First-principles data

Within RPBE, rhombohedral TaSiC2 [R3m, no. 160] is found to have a N(E) within ~0.2 eV of EF of 0.390 states/eV per atom and a mean Fermi speed of 3.611 10⁵ m/s. Within DFT-PBEsol, rhombohedral SrAl2ZrO6 [R32, no. 155] (at 12 GPa) is found to have an a of 5.176 Å, a c-axis lattice parameter of 12.45 Å, a ρ of 5.673 g/cm^3 and a mean nearest-neighbour (NN) spacing of 1.923 Å. hexagonal K2LiAs [P63/mmc, no. 194] was studied in DFT-PBEsol (remark: without LO-TO splitting), where its highest Γ-point phonon frequency equals 279 cm⁻¹. Within AM05, Ga5Sb4As [I-4m2] is found to have a volume per atom of 28.0 A^3/atom. Within PET-MAD-S 1.6 (machine-learned potential), a 2D slab of Sb4SeTe5 (remark: without LO-TO splitting) is found to have a highest Γ-point phonon frequency of 186 cm⁻¹. Within WC, Si3C5 [P-43m] (-1.5% biaxial strain in the (001) plane) is found to have a volume per atom of 9.0 A^3/atom. Within DFT-PBEsol, RuIr2NbO8 [Imm2] (+4.5% shear strain between [100] and [010]) is found to have a calculated band gap Eg of 0.00 eV. Within HSE06@PBE, monoclinic Pb3Se2Te [C2/m, no. 12] is found to have a calculated band gap Eg of 0.49 eV. tetragonal WTeO6 [P4/mmm, no. 123] (at 3 GPa) was studied in DFT-PBEsol (remark: doubtful), where its volume per atom equals 14.0 A^3/atom. Within DFT-PBEsol, Mg3CdF8 [Cmmm] (+4.5% uniaxial strain along [100], other dimensions held) (remark: doubtful) is found to have a hole effective mass (harmonic mean over directions) of 1.596 m0. orthorhombic MnFePtPd [Pmmm, no. 47] was studied in DFT-PBEsol (remark: not the ground state), where its enthalpy of formation equals -0.11 eV per atom. monoclinic Ti4FeS8 [C2/m, no. 12] (at 2.5 GPa) was studied in DFT (LDA), where its N(E) within ~0.4 eV of EF equals 0.508 states/eV per atom. Within DFT-PBE, hcp gold [P63/mmc, no. 194] is found to have a Hill-averaged shear modulus GH of 22.94 GPa, a Young's modulus E in the Hill approximation of 65.19 GPa, a Poisson's ratio νH in the Hill approximation of 0.421, a polycrystalline longitudinal sound velocity of 3.039 km s⁻¹, a vt (polycrystal) of 1.124 km s⁻¹ and an elastic Debye temperature θD of 144.9 K. Measurements on Au (Fm-3m) find a transverse speed of sound of 1.176 km/s (298 K, quasi-isotropic). Measurements on Au (fcc, Fm-3m) find a shear modulus of 28 GPa (polycrystal), a Young's modulus of 78.5 GPa (hard-drawn metal) and a Poisson's ratio of 0.42. Measurements on Au (phase not stated) find a longitudinal speed of sound of 3.24 km/s (plate (bulk) velocity) and a Debye temperature of 165 K (value at absolute zero). Within DFT-PBEsol, fcc tantalum (remark: doubtful: the cell is unstable against strain in DFT) is found to have an elastic stiffness c11 of 107.8 GPa, an elastic stiffness c12 of 246.5 GPa and an elastic stiffness c44 of 54.28 GPa. orthorhombic Ga2Al2P3As [Amm2, no. 38] (+1.8% shear strain between [001] and [010]) was studied in SCAN (remark: doubtful: the result may have an error that comes from the set-up or the analysis), where its CBM effective mass equals 0.30 m0. SnO [Pmn21] (-2% uniaxial strain along [001]) was studied in PBE+D3(BJ) (remark: doubtful), where its c-axis lattice parameter equals 3.834 Å. Within DFT-PBE, monoclinic RuMn3O8 [Pm, no. 6] (+0.8% uniaxial strain along [100]) (remark: not the ground state; doubtful) is found to have an a of 4.773 Å, a unit cell dimension b of 2.900 Å, a c-axis lattice parameter of 9.298 Å, a ρ of 5.082 g/cm^3, a mean nearest-neighbour (NN) spacing of 1.910 Å and a min. Ru–1NN distance of 1.943 Å. Within PBE0@PBE, GaAl2P2As [Imm2] is found to have a calculated band gap Eg of 2.75 eV. MnSnO2Br2 [Pmm2] was studied in vdW-DF-cx, where its magnetic moment equals 0.00 μB per atom. Li3NbO4 [Pnma] was studied in DFT-PBEsol, where its CBM effective mass equals 0.74 m0. Within DFT-PBEsol, defect chalcopyrite mercury gallium selenide [I-4, no. 82] is found to have a volume per atom of 25.5 A^3/atom. cubic Ta3Ga [Pm-3n, no. 223] was studied in DFT-PBEsol, where its enthalpy of formation equals -0.09 eV per atom. Within DFT-PBEsol, IrCu5 [R-3m] is found to have a volume per atom of 12.9 A^3/atom. orthorhombic TiNiGe2 [Pmn21, no. 31] (-2.25% biaxial strain in the (001) plane) was studied in DFT-PBEsol, where its N(E) within ~0.2 eV of EF equals 0.414 states/eV per atom, its E_strain equals 12.62 meV per atom and its mean in-plane stress (negative in compression) equals -6.426 GPa.